* glassy InGaZnO4, O atom (bonded to 1 In, 1 Ga and 2 Zn; to 1 In, 1 Ga and 1 Zn without the defect; 3.79 Å from the defect) at interstitial H (charge +1; as a hydroxyl; nearest metals Zn at 2.3 Å, Zn at 2.6 Å, Zn at 2.6 Å, Zn at 2.7 Å and Ga at 2.8 Å): r²SCAN (remark: not checked against measurements; a learned potential made the glass; without the cell's charged background, about 0.2 eV higher per unit of positive charge; with the core hole its sign may differ) initial-state O 1s core-level shift (CLS) from the mean O binding energy in the defect-free film 0.56 eV, change in the atom's initial-state O 1s binding energy on introducing the defect 0.75 eV